Calculated properties

Within DFT (r2SCAN), an O atom (bonded to 1 Ga and 2 Zn; 3.16 Å from the defect) at an O vacancy holding one H (charge -1; as H on metal; the missing O was bonded to 1 Ga and 2 Zn; nearest metals Ga at 1.8 Å, Zn at 2.1 Å, In at 2.5 Å, Zn at 3.0 Å and Zn at 3.4 Å) in amorphous InGaZnO4 (remark: not checked against measurements; a learned potential made the glass; metals trap two of the electrons, and in HSE06 such forms are almost never as stable as charge +1; includes a lasting rearrangement of the glass; without the cell's charged background, about 0.2 eV higher per unit of positive charge; with the core hole its sign may differ) is found to have an initial-state O 1s binding-energy shift (relative to its element's mean in the defect-free film) of -0.01 eV and an initial-state O 1s binding-energy shift (relative to the same atom without the defect) of 0.17 eV.